{"compound": "trigonal FeNiGa", "space_group": "No. 156", "method": "r²SCAN", "mean Bader charge (Fe) [e]": 0.16, "mean Bader charge (Ni) [e]": -0.35, "mean Bader charge (Ga) [e]": 0.19}
{"compound": "tetragonal Sr2MgCu3Ge4", "space_group": "No. 115", "method": "r²SCAN", "reflectance (450 nm) [%]": 37, "reflectance (550 nm) [%]": 42, "reflectance (633 nm) [%]": 58, "reflectance (650 nm) [%]": 60}
{"compound": "monoclinic Mg2NiGa2", "space_group": "No. 12", "method": "r²SCAN", "states at the Fermi level per eV per atom of its element (Ni 3d)": 0.38, "states at the Fermi level per eV per atom of its element (Ga 4s)": 0.059, "states at the Fermi level per eV per atom of its element (Ga 4p)": 0.48}
{"compound": "tetragonal Ta2MoCo", "space_group": "No. 123", "method": "r²SCAN", "net moment [μB per atom]": 0.31}